crystal; system; method; remark; lower-limit uptake-rate ratio of chlorine-passivated silicon to SiO2 at 400 °C (log10 scale); lower-limit uptake-rate ratio of chlorine-passivated silicon to SiO2 at 500 °C (log10 scale); lower-limit uptake-rate ratio of chlorine-passivated silicon to SiO2 at 600 °C (log10 scale); high end of the range of log10(rate of uptake on Si with Cl termination / rate on SiO2) at 400 °C; high end of the range of log10(rate of uptake on Si with Cl termination / rate on SiO2) at 500 °C; high end of the range of log10(rate of uptake on Si with Cl termination / rate on SiO2) at 600 °C
2×1 reconstruction of Si(100) saturated with one Cl per dimer atom, compared against amorphous SiO2 carrying 4.1 OH per nm²; initial uptake of SiH4 with no inhibitor, precursor partial pressure 10 Pa; transition-state theory on ωB97M-V//r2SCAN+rVV10 (no better than guessing on published processes); "r2SCAN+rVV10 missed its lab check on sticking probabilities; first steps on ideal surfaces, not a film's selectivity; one patch of a glass that a learned potential made; the limits are for a further step that takes 1 s or no time; the slab has a lower form; this approach missed its lab check on selectivity"; -7.5; -7.6; -8.2; -0.7; -0.5; -0.3